Computed values

## CaTe(10-10) surface [P6_3/mmc]
r2SCAN results
ionization potential (IP): 5.02 eV

## LiNbO2 [P63/mmc], (0001) surface
r2SCAN results
ionization potential (IP): 1.30 eV

## La2PbTe4(100) surface [I-42d]
r2SCAN+rVV10 results
ionization potential (IP): 4.87 eV

## TiCsBO4(110) surface [F-43m]
r2SCAN results
ionization potential (IP): 6.74 eV

## Bi2SeS2(100) surface [Pnma]
r2SCAN+rVV10 results
ionization potential (IP): 5.71 eV

## cotunnite HfO2 [Pnma], (001) surface
r2SCAN results
ionization potential (IP): 7.50 eV

## CaFe2O4-type Ga2CaO4(100) surface
r2SCAN results
ionization potential (IP): 4.36 eV

## RbB2PO6(001) surface [I-42d]
r2SCAN results
ionization potential (IP): 6.98 eV

## Sc2LiF7(001) surface [I-4m2]
r2SCAN results
ionization potential (IP): 8.43 eV

## Sm3O4F(0001) surface [R-3m]
r2SCAN results
remark: 4f levels left out
ionization potential (IP): 6.35 eV

## InLiP(0001) surface [P6_3/mmc]
r2SCAN results
ionization potential (IP): 3.34 eV

## CsZnInAs2 [P42/mmc], (001) surface
r2SCAN+rVV10 results
ionization potential (IP): 1.80 eV